First-principles data

r²SCAN predicts that SrCu6P2 in P4/mmm has an absorption cross section per particle volume (C_abs/V) for a small sphere immersed in water, 400 to 700 nm of 22 μm²/μm³ and an absorption cross section per particle volume (C_abs/V) for a small sphere immersed in water, 700 to 1350 nm of 8.8 μm²/μm³.
r²SCAN gives CsCl-type ScAl a formation energy from the elements of -0.47 eV per atom.
r²SCAN gives tetragonal Zr5Co2Ga in I4/mcm a closest Co–Co contact distance of 2.64 Å, a shortest Zr–Co distance of 2.65 Å and a shortest Zr–Ga distance of 2.89 Å.
r²SCAN predicts that orthorhombic CuCoPtS4 in Imma has an electron effective mass along b of 0.47 mₑ, an a-axis electron effective mass of 0.58 mₑ and a me* along c of 0.79 mₑ.